DFT results

Pb2SnNb3O9 (P-3m1); optB88-vdW; density of states within about 0.4 eV of the Fermi level 0.368 states/eV per atom
tetragonal ordered Sn0.5Ge0.25Si0.25 (P-4m2), +1% equibiaxial strain in (001); PBE+D3; volume 28.8 Å³ per atom
SiGe (P-3m1); DFT-PBE (remark: doubtful: the gap is so narrow that the bands may be crossed or inverted); theoretical smallest direct gap 0.029 eV
hexagonal Li2SrHfGe2 (P-62m), -3.6% uniaxial deformation along [11-20]; DFT-PBE; volume 20.1 Å³ per atom
Cd3SeTe2 (C222); DFT (LDA); volume 27.2 Å³ per atom
Y3Sc4N7 (Cm), -3% biaxial strain in the (001) plane, other dimensions held; DFT-PBE; energy relative to the unstrained cell 35.37 meV/atom; mean in-plane stress, positive in tension -15.23 GPa
orthorhombic CaCoCO4 (Ccc2); PBE+U; largest spin moment on one atom 2.600 μB
tetragonal Bi2ScAlO6 (P4/mmm), at p = 8 GPa; DFT-PBE; lattice constant a 3.904 Å; lattice constant c 7.669 Å; density 8.322 g/cm³; mean distance to the nearest neighbour 2.053 Å; mean distance from the Sc site to its 6 nearest neighbours 1.981 Å
trigonal GaAl5As6 (P3m1); DFT (LDA); volume 22.3 Å³ per atom
monoclinic LaLuTaNbO8 (P2), -1% equibiaxial strain in (010); DFT-r2SCAN; longest distance from Nb to its first shell of neighbours 1.958 Å; strain normal to the (010) plane 1.042 %
Sr2SnS4 (Ama2), -1.2% biaxial strain in the (010) plane; mBJ (remark: doubtful); hole mass (harmonic mean over directions) 1.540 m_e
cubic MgZnGa4O8 (F-43m); PBEsol+D3(BJ); hole mass (harmonic mean over directions) 2.141 m_e
Hf2SnGeO8 (Cm); SevenNet-0 (machine-learned potential); lowest optical phonon at the zone centre (negative if imaginary) -41.08 cm⁻¹
hexagonal ScAl2B3N6 (P-6m2), in the GaAl2B3N6 lattice; r2SCAN+D3(BJ); density of states within about 0.4 eV of the Fermi level 0.126 states/eV per atom
monoclinic Sn2GeSe6 (C2/m), +2.4% equibiaxial strain in (001); PBE+D3(BJ); energy relative to the unstrained cell 5.818 meV/atom; mean in-plane stress, positive in tension 1.506 GPa
Mg2SbCl (P3m1); DFT-PBEsol; lowest optical phonon at the zone centre (negative if imaginary) 41.91 cm⁻¹